Compound  Space group  Functional  Calculated smallest direct band-gap energy E<sub>g</sub>,dir [eV]  Mass per unit volume [g/cm³]  Signed distance to the hull of all other phases (positive above) [meV atom⁻¹]
monoclinic Th(NO<sub>3</sub>)<sub>2</sub>(OH)<sub>2</sub>·2H<sub>2</sub>O  C2/c, no. 15  HSE06  5.81  3.70  14